According to r²SCAN, a strontium substitutional on magnesium in MgZn3Se4 in P-43m, cubic (alloy with an ordered atomic arrangement) has a Bader charge on Sr for defect charge state q = 0 of 1.49 e.